InBr3 (R-3), Se on Br's site | HSE | trap level E_t − E_v (+3/+1) 0.67 eV | trap depth E_c − E_t (+3/+1) 3.14 eV | trap level E_t − E_v (+1/0) 1.46 eV | trap depth E_c − E_t (+1/0) 2.34 eV | trap level E_t − E_v (0/-1) 2.07 eV | trap depth E_c − E_t (0/-1) 1.73 eV